DFT results

Compound; System; Method; Remark; Result
amorphous In-Ga-Zn oxide (In:Ga:Zn = 4:2:3); "Zn atom (bonded to 3 O and 1 H; to 4 O without the defect; 1.75 Å from the defect) at interstitial H (charge -1; as H on metal; nearest metals Zn at 1.7 Å, Zn at 1.8 Å, In at 2.4 Å, In at 3.2 Å and Ga at 3.2 Å)"; HSE06 on r²SCAN geometries; "such values missed their lab check; a learned potential made the glass; usually not the lowest form at this charge; includes a lasting rearrangement of the glass"; quadrupole coupling C_Q of ⁶⁷Zn 17.7 MHz
a-In–Ga–Zn–O with cation ratio In:Ga:Zn = 5:1:6; "Zn atom (neighbours O at 1.96, 1.99 and 2.01 Å; H at 1.75 Å; nearest metal Zn at 3.23 Å; 1.75 Å from the defect) at an O vacancy holding one H (charge +1; as H on metal; the missing O was bonded to 1 In, 1 Ga and 2 Zn; nearest metals Zn at 1.9 Å, In at 2.0 Å, Ga at 2.9 Å, Zn at 3.5 Å and Zn at 3.6 Å)"; HSE06 on r²SCAN geometries; "such values missed their lab check; a learned potential made the glass; includes a lasting rearrangement of the glass"; "quadrupole coupling C_Q of ⁶⁷Zn -21.3 MHz; field-gradient asymmetry η 0.64"
InGaZnO4 in a low-density amorphous state at 4.75 g/cm³; "Zn atom (bonded to 5 O; to 4 O without the defect; 3.17 Å from the defect) at interstitial H (charge -1; as a hydroxyl; nearest metals Ga at 2.4 Å, Ga at 2.5 Å, Zn at 2.5 Å, Zn at 3.2 Å and In at 3.4 Å)"; HSE06 on r²SCAN geometries; "such values missed their lab check; a learned potential made the glass; metals trap two of the electrons, and in HSE06 such forms are almost never as stable as charge +1; includes a lasting rearrangement of the glass"; quadrupole coupling C_Q of ⁶⁷Zn 25.1 MHz
amorphous Ga-Zn oxide (Ga:Zn = 1:5); "Zn atom (bonded to 3 O; 3.61 Å from the defect) at interstitial H (charge -1; as H on metal; nearest metals Zn at 1.6 Å, Zn at 1.7 Å, Zn at 3.2 Å, Zn at 3.2 Å and Zn at 3.2 Å)"; DFT (r2SCAN); "such values missed their lab check; a learned potential made the glass; usually not the lowest form at this charge"; "quadrupole coupling C_Q of ⁶⁷Zn 55.9 MHz; field-gradient asymmetry η 0.28"
amorphous In-Ga-Zn oxide (In:Ga:Zn = 1:1:4); "Zn atom (bonded to 4 O; 3.22 Å from the defect) at interstitial H (charge -1; as H on metal; nearest metals Zn at 1.7 Å, In at 1.8 Å, Zn at 2.6 Å, Ga at 3.2 Å and Zn at 3.2 Å)"; HSE06 on r²SCAN geometries; "such values missed their lab check; a learned potential made the glass; usually not the lowest form at this charge"; quadrupole coupling C_Q of ⁶⁷Zn 16.1 MHz
amorphous In-Zn-O with In:Zn = 1:2; "Zn atom (bonded to 4 O; 3.54 Å from the defect) at an O vacancy (charge 0; the missing O was bonded to 4 In; nearest metals In at 1.7 Å, In at 1.8 Å, In at 2.5 Å, Zn at 2.9 Å and In at 2.9 Å)"; HSE06 on r²SCAN geometries; "such values missed their lab check; a learned potential made the glass; includes a lasting rearrangement of the glass"; quadrupole coupling C_Q of ⁶⁷Zn -13.7 MHz
a-In–Ga–Zn–O with cation ratio In:Ga:Zn = 2:2:1; "Zn atom (bonded to 4 O; 2.47 Å from the defect) at interstitial H (charge -1; as a hydroxyl; nearest metals Zn at 2.5 Å, In at 2.7 Å, In at 2.8 Å, Ga at 2.9 Å and Zn at 2.9 Å)"; DFT (r2SCAN); "such values missed their lab check; a learned potential made the glass; it may ionize in a larger cell; metals trap two of the electrons, and in HSE06 such forms are almost never as stable as charge +1; includes a lasting rearrangement of the glass"; "quadrupole coupling C_Q of ⁶⁷Zn -20.2 MHz; field-gradient asymmetry η 0.67"
a-In–Ga–Zn–O with cation ratio In:Ga:Zn = 1:3:2; "Zn atom (bonded to 4 O; 2.62 Å from the defect) at an O vacancy (charge +2; the missing O was bonded to 1 Ga and 2 Zn; nearest metals Zn at 2.4 Å, Zn at 2.6 Å, Ga at 2.8 Å, Ga at 3.4 Å and Ga at 3.4 Å)"; HSE06 on r²SCAN geometries; "such values missed their lab check; a learned potential made the glass"; quadrupole coupling C_Q of ⁶⁷Zn -33.4 MHz
amorphous In-Zn-O with In:Zn = 1:3; Zn atom (bonded to 4 O at 1.95 to 2.05 Å), defect-free, quenched sample 2; LAK on r²SCAN geometries; "such values missed their lab check; a learned potential made the glass"; quadrupole coupling C_Q of ⁶⁷Zn 19.7 MHz
a-In–Ga–Zn–O with cation ratio In:Ga:Zn = 1:1:2; "Zn atom (bonded to 4 O; 3.39 Å from the defect) at an O vacancy holding one H (charge +1; as H on metal; the missing O was bonded to 1 In, 1 Ga and 2 Zn; nearest metals Zn at 2.0 Å, Zn at 2.0 Å, In at 2.2 Å, Ga at 2.5 Å and Zn at 3.4 Å)"; DFT (r2SCAN); "such values missed their lab check; a learned potential made the glass"; "quadrupole coupling C_Q of ⁶⁷Zn -24.2 MHz; field-gradient asymmetry η 0.65"
amorphous In-Ga-Zn oxide (In:Ga:Zn = 2:1:3); "Zn atom (bonded to 4 O; 3.21 Å from the defect) at interstitial H (charge -1; as a hydroxyl; nearest metals Zn at 2.4 Å, Zn at 2.6 Å, In at 2.7 Å, In at 2.7 Å and Zn at 2.8 Å)"; DFT (r2SCAN); "such values missed their lab check; a learned potential made the glass; it may ionize in a larger cell; metals trap two of the electrons, and in HSE06 such forms are almost never as stable as charge +1; includes a lasting rearrangement of the glass"; "quadrupole coupling C_Q of ⁶⁷Zn 6.4 MHz; field-gradient asymmetry η 0.70"
amorphous In-Ga-Zn oxide (In:Ga:Zn = 3:1:2); "Zn atom (neighbours O at 1.94, 2.04, 2.16 and 2.21 Å; H at 1.66 Å; nearest metal Zn at 2.90 Å; 1.66 Å from the defect) at interstitial H (charge -1; as H on metal; nearest metals Zn at 1.7 Å, In at 2.0 Å, Ga at 2.9 Å, Zn at 2.9 Å and Zn at 3.2 Å)"; HSE06 on r²SCAN geometries; "such values missed their lab check; a learned potential made the glass; usually not the lowest form at this charge"; "quadrupole coupling C_Q of ⁶⁷Zn -25.3 MHz; field-gradient asymmetry η 0.31"